Computed values

With rev-vdW-DF2//r²SCAN+rVV10, we obtain for the ligand transfer F* + SiCl2(CH3)2 → Cl* + SiFCl(CH3)2, which hands Cl to a top Li atom (originally bonded to 5 F) on (100) LiF (surface unit cell of 1.18 nm²) (remark: not checked against measurements) an adsorption energy before reaction (negative if bound) of -0.31 eV, a reaction energy (from the separated reactants to the adsorbed products, before desorption) of 0.46 eV and a reaction energy (from the separated reactants to the separated products, in the surface's lowest form found) of -0.06 eV.
Calculations on the reaction O-Ti(OiPr)3* + H2O → O-Ti(OH)(OiPr)2* + iPrOH (co-reactant's ligand exchange; following O-H* + Ti(OiPr)4 → O-Ti(OiPr)3* + iPrOH; the grafted Ti is bonded to two O and one OH of the surface) on OH-terminated amorphous Ta2O5 (4.7 OH/nm²) (surface cell area 1.27 nm²) with HSE06-D3(BJ)//r²SCAN+rVV10 (remark: not checked against measurements; one patch of a glass that a learned potential made) yield an adsorption energy before reaction (negative if bound) of -0.64 eV, a reaction energy (from the separated reactants to the separated products) of 1.06 eV, a reaction energy (from the separated reactants to the separated products, at the best site found) of 0.16 eV, a reaction energy (from the separated reactants to the adsorbed products, before desorption) of 0.24 eV and a desorption energy of the gaseous product of 0.81 eV.
Calculations on the etch step (*Si)2SiF2 + Br(g) → (*Si)SiBrF2 + *Si• (Br• breaking the Si-Si back bond; once the site has reacted with 1 F2) on Si(111) with one F bonded to every outermost Si atom (surface unit cell of 1.15 nm²) with rev-vdW-DF2//r²SCAN+rVV10 (remark: not checked against measurements; an adsorbed atom starts beneath the surface; without the halogen atom's spin-orbit coupling) yield an adsorption energy before reaction (negative if bound) of -0.19 eV.
Calculations on the reaction O-H* + SiH2(NEt2)2 → O-SiH2(NEt2)* + HNEt2 (first ligand exchange) on α-Al2O3(0001), chlorinated, 5.1 terminal Cl plus 5.1 bridging OH per nm² (surface cell area 1.37 nm²) with rev-vdW-DF2//r²SCAN+rVV10 (remark: not checked against measurements) yield an adsorption energy before reaction (negative if bound) of -0.44 eV, a reaction energy (from the separated reactants to the separated products) of 0.44 eV, a reaction energy (from the separated reactants to the separated products, at the best site found) of -0.21 eV, a reaction energy (from the separated reactants to the adsorbed products, before desorption) of 0.14 eV and a desorption energy of the gaseous product of 0.31 eV.
Calculations on the reaction Si-H* + AlCl3 → Si-AlCl2* + HCl (ligand exchange on a hydrogen-ended surface) on H:Si0.5Ge0.5(100)-2×1 (two H per dimer, one on each atom) (surface cell area 1.22 nm²) with ωB97M-V//r²SCAN+rVV10 with a CCSD(T) cluster correction (remark: not checked against measurements; one random arrangement of the alloy) yield an adsorption energy before reaction (negative if bound) of -0.81 eV, a reaction energy (from the separated reactants to the separated products) of 0.92 eV, a reaction energy (from the separated reactants to the adsorbed products, before desorption) of 0.58 eV and a desorption energy of the gaseous product of 0.34 eV.
Calculations on the reaction O-AlMeCl* + O3 → O-AlCl(CH2-OOOH)* (oxidant's insertion; following O-H* + AlMe2Cl → O-AlMeCl* + CH4; the grafted Al is bonded to one O and one OH of the surface) on low-cristobalite SiO2(101) with 4.9 single silanol groups per square nanometre (surface cell area 1.63 nm²) with rev-vdW-DF2//r²SCAN+rVV10 (remark: not checked against measurements) yield an adsorption energy before reaction (negative if bound) of -0.34 eV, a reaction energy (from the separated reactants to the product) of -1.91 eV and a reaction energy (from the separated reactants to the product, at the best site found) of -2.10 eV.
Calculations on the reaction AsH2C(CH3)3(g) → AsH2* + C(CH3)3* (dissociative adsorption; AsH2 goes to the In atom and C(CH3)3 to the P atom) at two bonded surface atoms (bare In and bare P) on bare InP(110) surface (surface cell area 1.47 nm²) with r²SCAN+rVV10 (remark: not checked against measurements) yield an adsorption energy before reaction (negative if bound) of -1.00 eV and a reaction energy (from the separated reactants to the product) of -1.34 eV.
Calculations on the reaction O-H* + TiCl4 → O-TiCl3* + HCl (first ligand exchange) on hydroxylated monoclinic ZrO2(-111) surface bearing 2.3 terminal OH, 2.3 bridging OH and 2.3 H2O per nm² (1.33 nm² surface cell) with RPBE//r²SCAN+rVV10 (remark: not checked against measurements; includes a rearrangement of the surface; other bonds change too) yield an adsorption energy before reaction (negative if bound) of 0.14 eV.